Compound & Space group & Case & Functional & Remark & E$_{vac}$ − E$_{VBM}$ [eV] \\
\hline
marcasite-type FeSe$_2$ & Pnnm, #58 & (0 1 0)-oriented surface, 14.5 Å slab & DFT-PBE & doubtful & 4.9 \\
CoCrS$_2$Br$_2$ & Pmm2, #25 & 2D slab, 1 ML & DFT (r2SCAN) & - & 6.4 \\